Calculated properties

cyclo[C(CH$_3$)CH$_2$CH$_2$CHCHCH]_ads → cyclo[C(CH$_3$)CH$_2$CHCHCHCH]_ads + H_ads at the molybdenum (110) surface by RPBE//rev-vdW-DF2 → E$_a$ from the adsorbed reactant 0.22 eV, apparent activation energy relative to the gas-phase reactant -0.52 eV
W(OH)F$_4$(a) → WOF$_4$(a) + H(a) on the W(110) facet by r²SCAN+rVV10//rev-vdW-DF2 (remark: the same calculation in rev-vdW-DF2 missed its lab check) → E$_a$ from the adsorbed reactant 0.72 eV
the reaction SiH4* → SiH3* + H* on Si-terminated C54-TiSi2(111) precovered with 4.4 CH3CH(CH3)O per nm², 1.36 nm² cell by rev-vdW-DF2 (remark: this method missed its lab check on clean surfaces' barriers; the surface itself rearranges; the layer rearranges into a lower form than its reference; an adsorbed state may be short-lived; it may split as it lands; the layer has a lower arrangement that the search missed; counts from the reactant's rearranged layer; the top may be too high, as its layer is in a higher form than the reactant's; the search may have missed a lower arrangement of the layer) → E$_a$ from the adsorbed reactant 0.69 eV
SiBrI$_3$* → SiBrI$_2$* + I* on the Si-terminated tetragonal WSi$_2$(112) surface by r²SCAN+rVV10//rev-vdW-DF2 (remark: the same calculation in rev-vdW-DF2 missed its lab check; an adsorbate has partly split) → E$_a$ from the adsorbed reactant 0.00 eV
CH$_3$NCH(a) → CH$_2$NCH(a) + H(a) on the Ir(111) facet by RPBE//rev-vdW-DF2 → E$_a$ from the adsorbed reactant 1.06 eV
the reaction BCl2* → BCl* + Cl* on Cu(111) by rev-vdW-DF2 (remark: this method missed its lab check) → E$_a$ from the adsorbed reactant 0.23 eV
CH$_3$CH$_2$CH$_2$(a) → CH$_3$CH$_2$CH(a) + H(a) on the Co(0001) facet by optB88-vdW//rev-vdW-DF2 (remark: the same calculation in rev-vdW-DF2 missed its lab check) → E$_a$ from the adsorbed reactant 0.49 eV
splitting of surface-bound SiH$_3$OC(CH$_3$)(CHC(CH$_3$)(O)) into surface-bound acac and SiH$_3$ fragments on the NiSi$_2$(111) slab terminated by silicon, acac: acetylacetonate by rev-vdW-DF2 (remark: this method missed its lab check; a lower, chelated state may have been missed) → E$_a$ from the adsorbed reactant 0.90 eV
reaction Al(CH3)(Cp)* → Al(CH3)* + (Cp)* on Al-terminated θ-CuAl2(001) by RPBE//rev-vdW-DF2 (remark: a bond is so stretched that an adsorbate may be little more than its pieces; the top lies below the separated reactants or products) → E$_a$ from the adsorbed reactant -0.01 eV
CH$_2$CH_ad → CH$_2$C_ad + H_ad on δ-Ni$_2$Si (100) (Ni-terminated, axes b < a < c) by r²SCAN+rVV10//rev-vdW-DF2 (remark: the same calculation in rev-vdW-DF2 missed its lab check) → E$_a$ from the adsorbed reactant 0.88 eV
the reaction COH* → OH* + C* on Si-terminated TaSi2(10-12) by optB88-vdW//rev-vdW-DF2 (remark: the same calculation in rev-vdW-DF2 missed its lab check) → E$_a$ from the adsorbed reactant 0.59 eV
the reaction TiI* → Ti* + I* on N/Ti-terminated TiN(100) by RPBE//rev-vdW-DF2 (remark: the top lies below the separated reactants or products) → E$_a$ from the adsorbed reactant 0.99 eV